Calculations on gaseous RuMeF2⁺ (quintet, cation of: difluoro(methyl)ruthenium) with ωB97X-D3(BJ) (remark: a ground state's spin is unsure) yield a Hirshfeld charge on the Ru atom of 1.11 e, a Hirshfeld charge on the methyl ligand of 0.26 e, a Hirshfeld charge on each F atom of -0.18 e, a Hirshfeld spin population on the Ru atom of 3.25, a Hirshfeld spin population on the methyl ligand of 0.18 and a Hirshfeld spin population on each F atom of 0.28. Calculations on the reaction O-H* + Ru(dmbd)(CO)3 → O-Ru(CO)3(dmbd·H)* (Ru(dmbd)(CO)3 = tricarbonyl(2,3-dimethylbutadiene)ruthenium) at a full inhibitor layer of acetic acid (bound by AcOH + OH* → C2H3O2* + H2O; 0.7 per nm²) on SiOCH model surface of methylated a-SiO<sub>2</sub> (2.8 Si-CH<sub>3</sub>/nm², 1.4 OH/nm²) (1.45 nm² supercell, gas pressure 10 Pa) with transition-state theory on ωB97M-V//r2SCAN+rVV10 (remark: not checked against measurements; an unconfirmed saddle; one patch of a glass that a learned potential made; the product can fall back, so it assumes a further step that takes 1 s; the slab may have a lower form; with estimated vibrations) yield a log10 of the net rate per site in s⁻¹, ignoring competing reactions (150 °C) of -33.4, a log10 of the net rate per site in s⁻¹, ignoring competing reactions (250 °C) of -29.9 and a log10 of the net rate per site in s⁻¹, ignoring competing reactions (350 °C) of -27.6. Calculations on the gas-phase dissociation ReO → Re + O with r2SCAN-D4//ωB97X-D3(BJ) (remark: not checked against measurements; a ground state's spin is unsure; lacks the spin-orbit correction) yield a bond dissociation energy at 0 K of 5.51 eV. With RPBE, we obtain for the point defect Ar<sub>Co</sub> in cobalt disilicide (CoSi<sub>2</sub>) (#225) (remark: not checked against measurements) a formation energy relative to that of Ar's most stable site (extreme Co-rich limit, where a native defect costs no energy) of 0.02 eV, a formation energy relative to that of Ar's most stable site (extreme Si-rich limit, where a native defect costs no energy) of 0.00 eV and a formation energy relative to that of Ar's most stable site (chemical potentials midway between their two extremes) of 0.00 eV. Calculations on the reaction Al* + 3 F* → Al vacancy + AlF3(g) at a top Al atom (originally bonded to 3 O and 3 F) on surface-fluorinated α-Al<sub>2</sub>O<sub>3</sub>(0001), 15.3 F nm⁻² (surface area of 1.37 nm² per cell) with r2SCAN+rVV10 (remark: not checked against measurements) yield a desorption energy of the etch product of 4.86 eV. Calculations on Mg- and Ta-codoped o-ZrO<sub>2</sub> (Pca2₁), Mg at 3.12% and Ta at 6.25% of the cation sublattice (0 GPa, Zr<sub>29</sub>Ta<sub>2</sub>MgO<sub>64</sub> quasirandom supercell, single configuration, single domain, 1-axis on the long axis, 3-axis on the polarization vector as defined from cubic fluorite) with r2SCAN+rVV10 (remark: not checked against measurements) yield a piezoelectric constant d33 of -2.7 pm/V, a piezoelectric constant d31 of -3.2 pm/V, a piezoelectric constant d32 of -3.0 pm/V, a piezoelectric constant d15 of -3.2 pm/V, a piezoelectric constant d24 of 8.5 pm/V and a piezoelectric constant d33,f of a clamped film (along c) of -4.54 pm/V. With DD-PBE0 on r2SCAN+rVV10 geometries, we obtain for Sn-substituted Ruddlesden-Popper Sr<sub>4</sub>Ti<sub>3</sub>O<sub>10</sub> (1 Sn on Ti sites per 2 f.u.) (space group C2/m, zero stress) (remark: not checked against measurements) a calculated band gap of 3.66 eV. With CCSD(T)//ωB97X-D3(BJ), we obtain for cleavage of the IrHF<sub>2</sub>–H bond in gas-phase IrH<sub>2</sub>F<sub>2</sub> (remark: not checked against measurements) a bond dissociation energy at 0 K of 2.55 eV. With ωB97M-V//ωB97X-D3(BJ), we obtain for gaseous BH(NH3) (name: amminehydridoboron) (remark: the ion is at best metastable) a B 2p share of the extra electron's orbital in the fragmented anion of 99 % and a root-mean-square radius of the extra electron's orbital in the fragmented anion of 2.1 Å. With rev-vdW-DF2, we obtain for CHCCCCH adsorbed on the Mo(110) surface a net Bader charge on the adsorbate of -2.49 e, a work function change on adsorption (one adsorbate per 1.12 nm²) of -0.28 eV and a highest harmonic wavenumber of the adsorbate of 2973 cm-1. With HSE06 on r2SCAN geometries, we obtain for an H atom (of a hydroxyl; nearest O at 0.974 and 2.40 Å; its O has In at 2.24 Å (which has 5 O), In at 2.29 Å (6 O), In at 2.34 Å (6 O)) at interstitial H (charge +1; as a hydroxyl; nearest metals In at 2.6 Å, In at 2.7 Å, In at 2.8 Å, Ga at 3.0 Å and In at 3.2 Å) in a-In–Ga–Zn–O with cation ratio In:Ga:Zn = 10:1:1 (remark: such values missed their lab check, which had only other elements; a learned potential made the glass) a quadrupole coupling C_Q of ²H of 0.280 MHz and a field-gradient asymmetry η of 0.04. With rev-vdW-DF2, we obtain for the band of the Si-N stretch of NH2 bonded to Si (mixed with the motion of the slab's own bonds; skeletal bend at Si bonded to four N; 9 modes per cell) on (0001) face of beta-Si<sub>3</sub>N<sub>4</sub> carrying 6.0 NH<sub>2</sub> sites and 6.0 NH sites per nm² (in-plane cell area of 1.5 nm²) (remark: such values missed their lab check in r2SCAN+rVV10) a harmonic wavenumber (intensity-weighted mean) of 804 cm-1. With DD-RSH-CAM, we obtain for the point defect C<sub>O</sub> in cuprite red copper oxide (remark: this charge state isn't settled) a distance from the C atom to its nearest neighbour, O (charge +1) of 1.25 Å, a displacement of the C atom from the lattice site (charge +1) of 0.32 Å, a distance from the C atom to its nearest neighbour, Cu (charge 0) of 1.82 Å, a displacement of the C atom from the lattice site (charge 0) of 0.33 Å, a distance from the C atom to its nearest neighbour, Cu (charge -1) of 1.85 Å and a displacement of the C atom from the lattice site (charge -1) of 0.62 Å. Calculations on the reaction BBB* → B2* + B* on Si-terminated IrSi(011) (axes b < a < c) with optB88-vdW//rev-vdW-DF2 (remark: not checked against measurements) yield a reaction energy (each species adsorbed separately) of 0.30 eV. Calculations on an O atom (bonded to 1 Ga and 3 Zn at 1.93 to 2.06 Å) in amorphous Ga-Zn oxide (Ga:Zn = 1:1) (defect-free, quenched sample 2) with LAK on r2SCAN geometries (remark: such values missed their lab check; a learned potential made the glass) yield a quadrupole coupling C_Q of ¹⁷O of 2.16 MHz. Calculations on a Ga atom (bonded to 4 O; 2.72 Å from the defect) at interstitial H (charge +1; as a hydroxyl; nearest metals Ga at 2.6 Å, In at 2.6 Å, Ga at 2.7 Å, In at 2.8 Å and In at 3.0 Å) in a-In–Ga–Zn–O with cation ratio In:Ga:Zn = 2:3:1 with LAK on r2SCAN geometries (remark: such values missed their lab check; a learned potential made the glass) yield a quadrupole coupling C_Q of ⁷¹Ga of 15.8 MHz. Calculations on a C atom (bonded to H and 2 C, and to Ru of the surface; one of 3 alike) of intact adsorbed aniline on Ru(0001) (clean surface) (adsorbate coverage of 0.99 per nm²) with RPBE ΔSCF on r2SCAN+rVV10 geometries (remark: not checked against measurements) yield a core-level C 1s binding-energy shift (relative to C bonded to H and 2 C in gaseous aniline, 1.39 and 1.40 Å from its heavy neighbours, after adding the adsorbate-free surface's work function) of -0.36 eV. Calculations on an O atom (bonded to 1 In and 3 Zn at 1.98 to 2.11 Å) in a-In–Ga–Zn–O with cation ratio In:Ga:Zn = 2:1:2 (no defects, quench #4) with r²SCAN (remark: such values missed their lab check; a learned potential made the glass) yield a quadrupole coupling C_Q of ¹⁷O of -3.91 MHz and a field-gradient asymmetry η of 0.54. With scalar-relativistic r2SCAN, we obtain for an isolated pair of neutral F and S atoms (lowest electronic state found, spin-unrestricted) a net number of unpaired spins (0.8 Å apart) of 1, a net number of unpaired spins (0.9 Å apart) of 1, a net number of unpaired spins (1 Å apart) of 1, a net number of unpaired spins (1.1 Å apart) of 1, a net number of unpaired spins (1.2 Å apart) of 1 and a net number of unpaired spins (1.3 Å apart) of 1. Calculations on the point defect Ga<sub>Al</sub> in nickel monoaluminide (NiAl) (#221) (chemical potentials bounded by the elemental phases or spontaneous vacancy formation, competing compounds not considered) with PBEsol on r2SCAN geometries (remark: not checked against measurements) yield a solution energy (Ni-rich, Ga from bulk Ga) of -0.85 eV and a solution energy (Al-rich, Ga from bulk Ga) of 0.27 eV. With B2GP-PLYP-D3(BJ)//ωB97X-D3(BJ), we obtain for gaseous WO2Et2 (name: diethyldioxotungsten) (remark: not checked against measurements; spin-contaminated) a vertical ionization energy of 10.32 eV. Calculations on Hf<sub>0.5</sub>Zr<sub>0.5</sub>O<sub>2</sub>:La (Pca2₁, 6.25% cation-site substitution, 1.56% of O sites vacant for charge balance) ((111) film, in-plane biaxial strain -3%, a single quasi-random Hf<sub>15</sub>Zr<sub>15</sub>La<sub>2</sub>O<sub>63</sub> configuration, best (lowest) unconstrained path found for reversing P in 32 f.u.) with r²SCAN (remark: not checked against measurements) yield a switching barrier of 29.8 meV per formula unit. With PBEsol on r2SCAN geometries, we obtain for slip along [100] on the (013) plane of moly disilicide (MoSi<sub>2</sub>) (#139) (cut between adjacent atomic planes with a spacing of 2.00 Å) (remark: not checked against measurements) a unstable stacking fault energy (relaxed only along the normal) of 3052 mJ/m². Calculations on the point defect Ru<sub>Ti</sub> in tetragonal lead(II) titanate (#99) with r²SCAN yield a distance from the Ru atom to its nearest neighbour, O (charge +2) of 1.76 Å, a displacement of the Ru atom from the lattice site (charge +2) of 0.28 Å, a distance from the Ru atom to its nearest neighbour, O (charge +1) of 1.81 Å, a displacement of the Ru atom from the lattice site (charge +1) of 0.28 Å, a distance from the Ru atom to its nearest neighbour, O (charge 0) of 1.81 Å and a displacement of the Ru atom from the lattice site (charge 0) of 0.27 Å.